Calculated properties

Crystal	System	Theory	Remark	Et − Ev (+2/+1), 4H-SiC [eV]	Et − Ev (+1/0), 4H-SiC [eV]
O vacancy with added 2 H near the interface of SiO2 on the polar faces of 4H-SiC	2.6 Å into the amorphous SiO2 from interface 1, the Si face (0001) of 4H-SiC against SiO2	HISS	one site in one model; a metastable level in HSE06; includes a wider rearrangement of the stack; its rebonding leaves an atom further out short of a bond; the same calculation in HSE06 missed its lab check	1.42	1.11